[r²SCAN+rVV10] Ti3ZrSSe7 (Cm, #8): average distance from the Ti site to its 6 nearest neighbors = 2.552 Å
[DFT-PBEsol] TeS (P1, #1), at 1.5 GPa (remark: doubtful): minimum first-shell coordination distance d_min of S = 2.102 Å
[DFT-HSE06] SnGaCuSe4 (I-4, #82), +2% biaxial strain in the (001) plane: out-of-plane strain ε_⊥ for the (001) orientation = -1.875 %
[optPBE-vdW] C2N2S3 (Pnma), at 6 GPa: calculated E_g = 1.97 eV
[RPA@r²SCAN] Sc2SbS (R-3m, #166): formation energy from the elements = -1.53 eV/atom
[PET-OMat-S (machine-learned potential)] Mo7Co (Im-3m): lowest zone-center optical phonon frequency (negative if imaginary) = 94.08 cm⁻¹
[DFT-r2SCAN] HgCd3Se2Te2 (R3m), on the lattice of HgZn3Se2Te2: calculated E_g = 0.42 eV
[DFT-PBEsol] Mg2SeTe (Pmc21), Pm order with 67% unlike pairs (remark: doubtful: a label or description may not fit the structure that was computed): energy per atom referenced to the P3m1 atomic arrangement = -11.79 meV atom⁻¹
[DFT-r2SCAN] Cu2TiSeTe2 (Cmc21): crystal density = 6.465 g cm⁻³, average nearest-neighbor distance = 2.465 Å, a-axis length = 12.68 Å, b = 6.490 Å, c = 6.355 Å, average distance from the Ti site to its 4 nearest neighbors = 2.623 Å
[DFT-PBEsol] AlPdNi2 (P4/mmm, #123): lowest zone-center optical phonon frequency (negative if imaginary) = 153.8 cm⁻¹
[DFT-PBEsol] Al7Ni3Pt2Co2 (P4/mmm, #123), -2% biaxial strain in the (001) plane: near-Fermi-level density of states (DOS, window half-width ≈ 0.4 eV) = 0.412 states/eV per atom, strain-induced change in total energy = 3.808 meV atom⁻¹, mean in-plane stress σ_∥ (positive = tensile) = -2.994 GPa
[TM] ZnIr4Ca2Si3 (P-4m2, #115): near-Fermi-level density of states (DOS, window half-width ≈ 0.2 eV) = 0.319 states/eV per atom